alpha-Al2O3 in #167, substitutional magnesium on the aluminum site adjacent to substitutional carbon on the oxygen site (Mg_Al–C_O), charge -1, spin 1, about C1 symmetry, nucleus: Mg with 5 O at 1.93 to 2.17 Å and 1 C at 2.20 Å, part of the defect, 2.2 Å from the atom with the most spin / r2SCAN on HSE06 geometries (remark: the isotropic part lacks core polarization) / isotropic ²⁵Mg hyperfine coupling a -5.88 MHz / axial ²⁵Mg hyperfine coupling b (A∥ = a + 2b) -1.32 MHz
AlCl3* dissociation to AlCl2* + Cl* at the (111) surface of nickel / optB88-vdW//rev-vdW-DF2 (remark: this method puts whole depositions too far uphill) / reaction energy (each species adsorbed separately) -0.19 eV
reaction AlH3(N(CH3)3)* → AlH2(N(CH3)3)* + H* on Ir(111) precovered with 1.9 hfac per nm², 1.61 nm² cell, hfac: hexafluoroacetylacetonate / RPBE//rev-vdW-DF2 / energy of the transition state relative to the gas-phase reactant -2.93 eV
amorphous 5:1:3 indium-gallium-zinc oxide, In atom (with a share of the trapped electrons; neighbours O at 2.16, 2.29, 2.31, 2.32 and 2.43 Å; nearest metal In at 2.92 Å; 1.91 Å from the defect) at an O vacancy holding one H (charge -1; as H on metal; the missing O was bonded to 4 In; nearest metals In at 1.8 Å, In at 1.9 Å, In at 2.1 Å, In at 2.8 Å and Ga at 3.7 Å) / r2SCAN (remark: not checked against measurements; a learned potential made the glass; it may ionize in a larger cell; metals trap two of the electrons, and in HSE06 such forms are almost never as stable as charge +1; without the cell's charged background, about 0.2 eV higher per unit of positive charge; with the core hole its sign may differ) / initial-state In 1s binding-energy shift (relative to its element's mean in the defect-free film) 0.26 eV / initial-state In 1s binding-energy shift (relative to the same atom without the defect) 0.33 eV